Crystal & Symmetry & Theory & Remark & Highest optical phonon frequency at Γ [cm^-1] \\
\hline
MgHf$_{3}$Ir$_{2}$NiIn$_{2}$ & Amm2, #38 & DFT-PBEsol & without LO-TO splitting & 319 \\
Ca$_{4}$Sn$_{3}$O$_{10}$ & I4/mmm, #139 & rigid-ion Morse (force field) & without LO-TO splitting & 792 \\
TiZnCd2In3 & C2/m & MACE-MPA-0 (machine-learned potential) & without LO-TO splitting & 187 \\
Zr$_{2}$MnRh & Cmmm, #65 & MACE-MPA-0 (machine-learned potential) & without LO-TO splitting & 213 \\